First-principles data

Q: What does RPBE give for the C2NbV (11-20) surface (P-6m2, hexagonal) (d_slab = 8.8 Å) (remark: doubtful: it includes the strain energy of another functional's geometry)?
A: The E_surf is 2.21 J/m2.

Q: What does MACE-MPA-0 (machine-learned potential) give for HfO8SnTi2 (P3m1, trigonal)?
A: The ΔHf is -2.81 eV per atom.

Q: What does DFT-PBEsol give for the AgCl2Na (110) surface (P4/mmm, tetragonal) (d_slab = 8.3 Å)?
A: The mean NN distance is 2.722 Å, the height difference between the highest and lowest nuclei in the film is 5.732 Å and the smallest interatomic separation is 2.642 Å.

Task: estimate the DFT-PBEsol result for the BrCa2N (11-20) surface (R-3m, rhombohedral) (d_slab = 7.3 Å).
Answer: electron affinity χ 1.83 eV

Task: estimate the MACE-MPA-0 (machine-learned potential) result for HfO3Se5Ta3 (Pmm2, orthorhombic).
Answer: average volume per atom 20.0 Å³/atom

Q: What does PBE+D3(BJ) give for an isolated sheet of NbSe2 (P6_3/mmc, hexagonal) (2 monolayers)?
A: The DOS within ~0.2 eV of EF is 0.748 states/eV per atom.

Task: estimate the DFT-PBEsol result for LiMg3Ag4 (Im-3m).
Answer: DOS within ~0.4 eV of EF 0.324 states/eV per atom

Task: estimate the WC result for Bi substituting for W in TaWMoN3 (R3) (under +0.75% of biaxial strain in the (0001) plane, 1 in 4).
Answer: DOS within ~0.4 eV of EF 0.439 states/eV per atom

Task: estimate the DFT-PBEsol result for a manganese dopant on a chromium site (Mn_{Cr}) in CrFeO3 (R32, rhombohedral) (1/8 substitution).
Answer: total spin magnetic moment of the cell 1 μ_B and maximum atom-resolved spin moment 3.361 μ_B

Task: estimate the rVV10 result for Pb4SO3 (Pm).
Answer: mh* (harmonic average over directions) 1.473 m_e

Task: estimate the BLYP result for RhPt (R-3m).
Answer: DOS within ~0.2 eV of EF 1.798 states/eV per atom and Fermi velocity averaged over the Fermi surface 4.044 10⁵ m/s

Q: What does PET-OMat-S (machine-learned potential) give for Sb substituting for Si (5-fold site) in LaRhSi3 (I4mm) (1 in 15)?
A: The ΔE_sub is 0.57 eV.